{"compound": "CdNa2SiO4", "space_group": "Pmn21", "method": "r2SCAN meta-GGA", "density [g/cm³]": 3.83, "energy above competing phases [meV/atom]": 16, "cohesive energy [eV/atom]": 4.62}
{"compound": "RbNaHfO3", "space_group": "Cmcm", "method": "r2SCAN meta-GGA", "density [g/cm³]": 5.59, "energy above competing phases [meV/atom]": 29, "cohesive energy [eV/atom]": 5.53}
{"compound": "gold aluminum telluride (AuAlTe2)", "space_group": "I-42d", "system": "no spin", "method": "r²SCAN+rVV10", "density [g/cm³]": 6.73, "cohesive energy [eV/atom]": 3.44}
{"compound": "Ra-Ba-Bi compound RaBaBi", "space_group": "I4/mmm", "method": "r²SCAN+rVV10", "density [g/cm³]": 6.80, "energy above competing phases [meV/atom]": 28, "cohesive energy [eV/atom]": 3.10, "states at Fermi level [per eV per atom]": 0.41}
{"compound": "potassium niobium oxide (KNb3O8)", "space_group": "Cmcm", "method": "r2SCAN meta-GGA", "density [g/cm³]": 4.08, "energy above competing phases [meV/atom]": 4, "cohesive energy [eV/atom]": 6.42}
{"compound": "Na-Dy-Pb-Sn compound NaDyPbSn", "space_group": "P4mm", "method": "r2SCAN meta-GGA", "density [g/cm³]": 7.72, "energy above competing phases [meV/atom]": 103, "states at Fermi level [per eV per atom]": 0.33}
{"compound": "Ba-Cd compound BaCd2", "space_group": "Imma", "method": "rev-vdW-DF2", "density [g/cm³]": 6.42, "energy above competing phases [meV/atom]": -37, "states at Fermi level [per eV per atom]": 0.59}
{"compound": "Na2GeWN4", "space_group": "Pc", "method": "r2SCAN meta-GGA", "density [g/cm³]": 5.21, "cohesive energy [eV/atom]": 4.69}
{"compound": "lanthanum chromium fluoride (LaCrF6)", "space_group": "R-3", "method": "GGA-PBEsol", "density [g/cm³]": 5.45}
{"compound": "Zn3PI3", "space_group": "Pm", "method": "r²SCAN+rVV10", "density [g/cm³]": 4.93, "energy above competing phases [meV/atom]": -4, "cohesive energy [eV/atom]": 2.39, "measured": "Zn3PI3 (disordered defect zincblende, F-43m): density 4.87 g/cm³"}
{"compound": "BiAlTe", "space_group": "P3m1", "method": "r²SCAN+D4", "density [g/cm³]": 5.80}
{"compound": "Pa-U-Co compound PaUCo2", "space_group": "C2", "method": "r2SCAN meta-GGA", "density [g/cm³]": 15.20, "energy above competing phases [meV/atom]": 6, "cohesive energy [eV/atom]": 5.49, "states at Fermi level [per eV per atom]": 0.91}